NiSi (nickel monosilicide) (space group No. 62), vacancy-assisted gold migration, Si sublattice, paired with V_Si, lattice parameters b < a < c; RPBE on r2SCAN geometries (remark: not checked against measurements); vacancy–solute binding energy, positive for attraction: -0.12 eV
VN (vanadium(III) nitride) (space group No. 187), vacancy-assisted copper migration, substituting for N, as a complex with a vacant N site; DFT (r2SCAN) (remark: not checked against measurements); vacancy–solute binding energy, positive for attraction: 0.50 eV
CoSi2 (cobalt disilicide) (space group No. 225), vacancy-assisted magnesium migration, substituting for Si, as a complex with a vacant Si site; RPBE on r2SCAN geometries (remark: not checked against measurements; the host rearranges differently round the pair and the lone vacancy); vacancy–solute binding energy, positive for attraction: 0.28 eV
TiSi2 (titanium disilicide) (space group No. 70), vacancy-assisted gallium migration, substituting for Si, as a complex with a vacant Si site, axes ordered a < b < c; DFT (r2SCAN) (remark: not checked against measurements); vacancy–solute binding energy, positive for attraction: 0.11 eV
NbC (niobium(IV) carbide) (space group No. 225), vacancy-assisted copper migration, substituting for Nb, as a complex with a vacant Nb site; optB86b-vdW on r2SCAN geometries (remark: not checked against measurements); vacancy–solute binding energy, positive for attraction: -0.04 eV
WSi2 (space group I4/mmm), Co migration by the vacancy mechanism, on W's site, paired with a vacancy of W; DFT (r2SCAN) (remark: not checked against measurements; may not be converged with the cell's size); vacancy–solute binding energy, positive for attraction: 0.22 eV
NiAl (nickel monoaluminide) (space group No. 221), vacancy-assisted cobalt migration, substituting for Ni, as a complex with a vacant Ni site; PBEsol on r2SCAN geometries (remark: not checked against measurements); vacancy–solute binding energy, positive for attraction: 0.01 eV
WC (tungsten monocarbide) (space group No. 187), vacancy-assisted sodium migration, substituting for W, as a complex with a vacant W site; PBEsol on r2SCAN geometries (remark: not checked against measurements; may not be converged with the cell's size); vacancy–solute binding energy, positive for attraction: 1.10 eV
Al3Sc (scandium trialuminide) (space group No. 221), vacancy-assisted niobium migration, substituting for Al, as a complex with a vacant Al site; RPBE on r2SCAN geometries (remark: not checked against measurements); vacancy–solute binding energy, positive for attraction: 0.08 eV
V2N (divanadium nitride) (space group No. 162), vacancy-assisted tungsten migration, substituting for V, as a complex with a vacant V site; RPBE on r2SCAN geometries (remark: not checked against measurements); vacancy–solute binding energy, positive for attraction: 0.26 eV
TiAl3 (space group I4/mmm), Li migration by the vacancy mechanism, on Al's site, paired with a vacancy of Al; optB86b-vdW on r2SCAN geometries (remark: not checked against measurements; the host rearranges differently round the pair and the lone vacancy); vacancy–solute binding energy, positive for attraction: 0.41 eV
Mo2C (molybdenum hemicarbide) (space group No. 60), vacancy-assisted cobalt migration, on the Mo site, paired with a V_Mo, axes a < c < b; optB86b-vdW on r2SCAN geometries (remark: not checked against measurements); vacancy–solute binding energy, positive for attraction: 0.41 eV
Ti2N (dititanium nitride) (space group No. 136), vacancy-assisted ruthenium migration, substituting for Ti, as a complex with a vacant Ti site; optB86b-vdW on r2SCAN geometries (remark: not checked against measurements); vacancy–solute binding energy, positive for attraction: 0.45 eV
Ti2AlN (space group No. 194), vacancy-assisted molybdenum migration, substituting for Al, as a complex with a vacant Al site; DFT (r2SCAN) (remark: not checked against measurements); vacancy–solute binding energy, positive for attraction: 0.05 eV
HfN (hafnium(III) nitride) (space group No. 225), vacancy-assisted silicon migration, substituting for Hf, as a complex with a vacant Hf site; PBEsol on r2SCAN geometries (remark: not checked against measurements); vacancy–solute binding energy, positive for attraction: 0.21 eV
TiAlN2 (space group No. 141), vacancy-assisted ruthenium migration, ordered-alloy cell, substitutional defect at N as a complex with a N monovacancy; PBEsol on r2SCAN geometries (remark: not checked against measurements); vacancy–solute binding energy, positive for attraction: 1.11 eV
Nb2N (space group P-31m), Mo migration by the vacancy mechanism, on Nb's site, paired with a vacancy of Nb; PBEsol on r2SCAN geometries (remark: not checked against measurements); vacancy–solute binding energy, positive for attraction: 0.18 eV
TiC (titanium(IV) carbide) (space group No. 225), vacancy-assisted gold migration, substituting for C, as a complex with a vacant C site; RPBE on r2SCAN geometries (remark: not checked against measurements); vacancy–solute binding energy, positive for attraction: 0.11 eV
Mo2N (space group I41/amd), Au migration by the vacancy mechanism, on Mo's site, paired with a vacancy of Mo; RPBE on r2SCAN geometries (remark: not checked against measurements; the host's order may not be its lowest; the perfect host can distort, which makes this less sure; the ideal crystal is unstable in this method; may not be converged with the cell's size); vacancy–solute binding energy, positive for attraction: 0.68 eV
MoN (molybdenum mononitride) (space group No. 62), vacancy-assisted silver migration, substituting for Mo, with an Mo vacancy partner, cell setting b < c < a; DFT (r2SCAN) (remark: not checked against measurements; the perfect host can distort, which makes this less sure; a structure wasn't relaxed in its final electronic state); vacancy–solute binding energy, positive for attraction: 0.57 eV
ZrB2 (zirconium boride) (space group No. 191), vacancy-assisted tungsten migration, substituting for Zr, as a complex with a vacant Zr site; optB86b-vdW on r2SCAN geometries (remark: not checked against measurements; may not be converged with the cell's size); vacancy–solute binding energy, positive for attraction: 0.67 eV
NbN (niobium(III) nitride) (space group No. 187), vacancy-assisted cobalt migration, substituting for N, as a complex with a vacant N site; RPBE on r2SCAN geometries (remark: not checked against measurements); vacancy–solute binding energy, positive for attraction: 1.17 eV
TiN (titanium(III) nitride) (space group No. 225), vacancy-assisted tungsten migration, substituting for Ti, as a complex with a vacant Ti site; DFT (r2SCAN) (remark: not checked against measurements); vacancy–solute binding energy, positive for attraction: 0.23 eV
TaSi2 (tantalum disilicide) (space group No. 180), vacancy-assisted silver migration, substituting for Si, as a complex with a vacant Si site; RPBE on r2SCAN geometries (remark: not checked against measurements); vacancy–solute binding energy, positive for attraction: 0.05 eV
MoSi2 (moly disilicide) (space group No. 139), vacancy-assisted tantalum migration, substituting for Mo, as a complex with a vacant Mo site; optB86b-vdW on r2SCAN geometries (remark: not checked against measurements; may not be converged with the cell's size; a structure wasn't relaxed in its final electronic state); vacancy–solute binding energy, positive for attraction: 0.04 eV
Ti5Si3 (pentatitanium trisilicide) (space group No. 193), vacancy-assisted molybdenum migration, substituting for Ti, as a complex with a vacant Ti site; DFT (r2SCAN) (remark: not checked against measurements); vacancy–solute binding energy, positive for attraction: 0.05 eV
HfC (hafnium(IV) carbide) (space group No. 225), vacancy-assisted copper migration, substituting for Hf, as a complex with a vacant Hf site; optB86b-vdW on r2SCAN geometries (remark: not checked against measurements); vacancy–solute binding energy, positive for attraction: 2.90 eV
CuAl2 (copper dialuminide) (space group No. 140), vacancy-assisted molybdenum migration, substituting for Al, as a complex with a vacant Al site; optB86b-vdW on r2SCAN geometries (remark: not checked against measurements); vacancy–solute binding energy, positive for attraction: 0.42 eV
Ta2N (tantalum heminitride) (space group No. 162), vacancy-assisted nickel migration, substituting for Ta, as a complex with a vacant Ta site; PBEsol on r2SCAN geometries (remark: not checked against measurements); vacancy–solute binding energy, positive for attraction: 0.34 eV
V2AlC (space group P63/mmc), Ru migration by the vacancy mechanism, on Al's site, paired with a vacancy of Al; PBEsol on r2SCAN geometries (remark: not checked against measurements); vacancy–solute binding energy, positive for attraction: -0.06 eV
RuAl (space group Pm-3m), Mn migration by the vacancy mechanism, on Ru's site, paired with a vacancy of Ru; RPBE on r2SCAN geometries (remark: not checked against measurements); vacancy–solute binding energy, positive for attraction: 0.04 eV
ZrN (zirconium(III) nitride) (space group No. 225), vacancy-assisted copper migration, substituting for N, as a complex with a vacant N site; optB86b-vdW on r2SCAN geometries (remark: not checked against measurements); vacancy–solute binding energy, positive for attraction: 0.09 eV